DFT results

Within r2SCAN+rVV10, C10H16N10S2Zn (space group C2/c) is found to have an energy separation between the two highest valence bands of 0.00 eV.